DFT results

## orthorhombic SnPdTb in Pnma
r2SCAN meta-GGA results
bulk modulus B: 101 GPa

## tetragonal Ga3Ir4ZrLa2 in P-4m2
r2SCAN meta-GGA results
bulk modulus B: 136 GPa

## MgNiAl4 in Cmcm
r2SCAN meta-GGA results
bulk modulus B: 92 GPa

## cubic Rh6Y2BC in Fm-3m
r2SCAN meta-GGA results
bulk modulus B: 204 GPa